[DFT (PBEsol)] cadmium tin zinc selenide (Cd₂Sn₂ZnSe₅) (space group R3m): electronic density of states near the Fermi level (within about 0.2 eV) = 0.115 states/eV per atom
[SCAN] orthorhombic palladium monosilicide, at 4.5 GPa: electronic density of states near the Fermi level (within about 0.2 eV) = 0.228 states/eV per atom